Simulation summary

r2SCAN+rVV10 predicts that Sr<sub>2</sub>Ir<sub>3</sub>O<sub>8</sub> (C2/m) has a formation energy of -1.6 eV per atom.
r2SCAN+rVV10 predicts that CdAl2SiSb4 (I-42m) has a formation energy of -0.1 eV per atom.
r2SCAN+rVV10 gives Sr4Sb2S (I-42d) a formation energy of -1.6 eV per atom.
r2SCAN predicts that Hf<sub>3</sub>ZrSi<sub>2</sub> (Cmmm) has a formation energy of -0.8 eV per atom.
HSE06 predicts that TlZnScSe<sub>3</sub> (Cmcm) has a formation energy of -1.2 eV per atom.
r2SCAN predicts that Sr<sub>2</sub>Th<sub>2</sub>FeIr<sub>5</sub> (C2/m) has a formation energy of -0.5 eV per atom.
r2SCAN+rVV10 predicts that vanadium disulfide (P31m) has a formation energy of -1.0 eV per atom.
HSE06 predicts that CdInF<sub>3</sub> (Pnma) has a formation energy of -2.0 eV per atom.
r2SCAN gives NaSbO3 (C2/m) (no spin) a formation energy of -1.8 eV per atom.
r2SCAN predicts that Zr4AlC3 (P63/mmc) has a formation energy of -0.9 eV per atom.
r2SCAN gives TlGaO<sub>3</sub> (Pnma) a formation energy of -1.4 eV per atom.
r2SCAN predicts that Ca<sub>2</sub>Mg<sub>3</sub>H<sub>2</sub>Si<sub>2</sub>O<sub>8</sub> (P2<sub>1</sub>/c) has a formation energy of -2.7 eV per atom.
r2SCAN gives Y<sub>3</sub>Rh<sub>4</sub> (R-3) a formation energy of -0.8 eV per atom.
r2SCANh predicts that ScNiAs (Pnma) has a formation energy of -1.1 eV per atom.
r2SCAN predicts that Mn<sub>2</sub>FeOs<sub>2</sub>Ir (Pmma) has a formation energy of -0.1 eV per atom.
r2SCAN+rVV10 predicts that Be<sub>2</sub>SnSiAs<sub>4</sub> (C2) has a formation energy of -0.3 eV per atom.
r2SCAN predicts that YNb<sub>4</sub>C<sub>5</sub> (C2/m) has a formation energy of -0.6 eV per atom.
r2SCAN gives Ca<sub>2</sub>Mg<sub>3</sub>Au<sub>9</sub> (C222) a formation energy of -0.6 eV per atom.
r2SCAN gives Re2O7 (P21/m) a formation energy of -1.6 eV per atom. When Re2O7 (orthorhombic, P212121) is measured, the formation enthalpy is -1.4378 eV/atom (298 K).
r2SCAN predicts that CaMn<sub>2</sub>GaSiTe<sub>6</sub> (P31c) has a formation energy of -0.6 eV per atom.
HSE06 predicts that Ca<sub>3</sub>SnTe<sub>4</sub> (Cmmm) has a formation energy of -1.4 eV per atom.
r2SCAN predicts that Li<sub>5</sub>AuO<sub>4</sub> (I-4) has a formation energy of -1.6 eV per atom.
r2SCAN predicts that TaNb<sub>4</sub>C<sub>5</sub> (Immm) has a formation energy of -0.6 eV per atom.
HSE06 predicts that MgNi2O3 (Immm) has a formation energy of -1.9 eV per atom.
HSE06 gives AlTiAsO6 (P312) a formation energy of -2.4 eV per atom.
r2SCAN+rVV10 predicts that red zinc diphosphide has a formation energy of -0.3 eV per atom. In the lab, ZnP2 (P43212) shows a formation enthalpy of -0.3513 eV/atom (tetragonal, 298 K).
HSE06 predicts that Ag2S (Pn-3m) has a formation energy of -0.2 eV per atom. Experiment gives Ag2S (α) a formation enthalpy of -32.6 kJ/mol (298.15 K).
r2SCAN predicts that FePd (P2/m) has a formation energy of -0.1 eV per atom.
r2SCAN predicts that Hf<sub>2</sub>N<sub>2</sub>Te (P4<sub>2</sub>/nmc) has a formation energy of -1.7 eV per atom.
r2SCAN gives Ti<sub>3</sub>TaOs<sub>5</sub>Ge (P2<sub>1</sub>/m) a formation energy of -0.6 eV per atom.
r2SCAN+rVV10 predicts that SrCrF4 (I4/mcm) has a formation energy of -3.5 eV per atom.
r2SCAN gives Sr<sub>10</sub>O(AsO<sub>4</sub>)<sub>6</sub> (P-6) a formation energy of -2.5 eV per atom.